Computed values

r2SCAN run on B1 Na3 O3 (P2₁/c) finished: elastic constant C46 = 0.8 GPa
r2SCAN run on Cr2 Mo3 V4 (C2/m) finished: real part of the dielectric constant at a wavelength of 633 nm = 0.47, absorptive part ε_2 of the complex permittivity for 633 nm light = 31
r2SCAN run on Ir1 Nb5 Rh4 (P4/mmm) finished: ΔH_f = -0.48 eV per atom
r2SCAN+rVV10 run on C₈H₇KO₂Se (P2₁/c) finished: shear modulus μ = 7.0 GPa, E = 18.1 GPa, Poisson's ratio = 0.29, density = 1.94 g/cm³, bulk modulus under hydrostatic loading = 13.7 GPa, A^U = 0.74